DFT results

- an O vacancy near the interface of HfSiO4 on Si(001), 2.7 Å into the amorphous HfSiO4 from interface 1, the upper (001) face of Si against HfSiO4, total charge 0, reaction: the O vacancy + H2 → 2 H on its cations: HISS (remark: one path at one site in one model; an end point may not be fully relaxed; more than one step, with one saddle converged; not checked against measurements) energy of the transition state relative to the neutral site alone and H2 in the gas 0.89 eV